First-principles data

At the r2SCAN level, LiAlCo$_4$Se$_8$ [F$\bar{4}$3m] shows a mean atomic volume of 18.7 Å^3/atom.